pyrochlore Ca2O7Os2 by r²SCAN -> ρ_calc 7.07 g/cm^3, energy above the convex hull of competing phases 8 meV/atom, cohesive energy per atom 5.67 eV atom⁻¹